{"compound": "ordered Hg0.375Zn0.625S0.75Se0.25", "space_group": "P3m1", "system": "neutral selenium vacancy (site 1 of 2), 48-atom cell", "method": "DFT-r2SCAN", "mean radial displacement of the defect's first coordination shell (positive outward) [Å]": -0.418, "maximum change in position of a host atom [Å]": 0.659}
{"compound": "Mg2SeTe", "space_group": "R3m", "system": "(11-20) surface, 6.6 Å film", "method": "DFT-PBEsol", "calculated band gap [eV]": 2.4}
{"compound": "MgBeGe2P4", "space_group": "I-4", "method": "DFT-PBEsol", "VRH shear modulus G [GPa]": 42.60, "polycrystalline Young's modulus (Hill) [GPa]": 108.1, "C11 [GPa]": 115.4, "C12 [GPa]": 57.22, "C13 [GPa]": 58.63, "C33 [GPa]": 122.0}
{"compound": "Y2ScRh3", "space_group": "P4/mmm", "system": "(101) surface plane, 9.4 Å film", "method": "DFT-r2SCAN", "work function φ [eV]": 3.0}
{"compound": "InGa2AsSb2", "space_group": "Cm", "system": "(010) surface plane, 6.5 Å film", "method": "DFT-r2SCAN", "average distance from each atom to its closest neighbor [Å]": 2.556, "separation of the film's two opposite outermost atomic planes [Å]": 5.058, "closest atom–atom distance [Å]": 2.426}
{"compound": "ZrTiWTe6", "space_group": "P312", "method": "DFT (LDA)", "remark": "doubtful: the cell and its end members may not have kept one structure", "energy relative to the composition-weighted average of ZrTi2Te6 and ZrW2Te6 in their P-31m forms [meV/atom]": 2.402}
{"compound": "TaMo2", "space_group": "P4/mmm", "system": "(110) surface plane, 4.5 Å film", "method": "DFT-HSE06", "average DOS within approximately ±0.2 eV of the Fermi level [states/eV per atom]": 0.858}
{"compound": "PtAu3Ag4", "space_group": "P-1", "system": "neutral platinum vacancy, 32-atom cell", "method": "DFT-r2SCAN", "average DOS within approximately ±0.4 eV of the Fermi level [states/eV per atom]": 0.304}